DFT results

- RuPt₄ [#87], neutral hydrogen at an interstitial site (Hᵢ), supercell of 30 atoms, under platinum-rich conditions: r²SCAN+SOC (remark: doubtful: it includes the strain energy of another functional's geometry) E_form 0.67 eV
- Sc₈Cd₃Ag [#12]: LDA (remark: doubtful: it includes the strain energy of another functional's geometry) enthalpy of mixing ΔH_mix from the I4/mmm end members Sc₂Cd and Sc₂Ag 12.71 meV per atom
- Hf₄VGa₃(101) surface [#140], 11.6-Å-thick slab: HSE06 WF 3.75 eV
- CdInAlSe₄ [#82], chlorine-for-selenium substitution (Cl_Se), 1 in every 20 substituted: GAM (remark: doubtful: the moment doesn't fit the electron count, so bands are partly filled on this k-mesh) computed width of the largest electronic gap close to E_F 1.242 eV, computed E_LUMO − E_HOMO 0.000 eV
- Co₃Ni(100) surface [#59], 7.9-Å-thick slab: MEAM (force field) E_surf 1.77 J/m2
- Rh₇Al [#225], palladium-for-rhodium substitution (Pd_Rh) (next to 2 Al and 10 Rh), 1 in every 28 substituted: PBEsol energy of substitution 0.13 eV
- inverse Heusler Fe₂CoAl(110) surface, 6.0-Å-thick slab: HSE06 (remark: doubtful: it includes the strain energy of another functional's geometry) E_surf 1.66 J/m2
- GaAl₂As₃(100) surface [#36], 12.0-Å-thick slab: HSEsol CBM depth below vacuum 3.80 eV
- CsTlTeSe2 [C2/m], (010) surface, 8.1 Å film: r2SCAN CBM depth below vacuum 3.61 eV
- Ni₄Cu [#87]: vdW-DF-cx (remark: doubtful: it includes the strain energy of another functional's geometry) formation energy 0.03 eV/atom
- NbWCrN₃ [#8], aluminum-for-chromium substitution (Al_Cr), 1 in every 4 substituted: r2SCAN average DOS within approximately ±0.4 eV of the Fermi level 0.361 states/eV per atom, spin polarisation near the Fermi level -0.70 %, total spin moment per cell 2.631 Bohr magnetons, maximum atom-resolved spin moment 2.770 Bohr magnetons
- NaH3O2 [Pbca], sheet, 1 layer: optB88-vdW CBM depth below vacuum 1.15 eV
- HfNi₂Si₂ [#129]: PBEsol bulk modulus B 193 GPa
- nickel monoaluminide [#164], gallium-for-aluminum substitution (Ga_Al) (next to 9 Al and 3 Ni), 1 in every 27 substituted: r2SCAN (remark: doubtful) spin polarisation near the Fermi level -38.38 %, maximum atom-resolved spin moment 0.885 Bohr magnetons
- Y4Hf3O12 [P-1]: r²SCAN-L (remark: doubtful: it includes the strain energy of another functional's geometry) formation energy -3.82 eV/atom
- Ba₂Sr₃InGa₅ [#187], neutral gallium vacancy (V_Ga) (3-fold site), 33-atom simulation cell, with respect to the elemental phases: HSE06 (remark: doubtful: it includes the strain energy of another functional's geometry) E_form 1.29 eV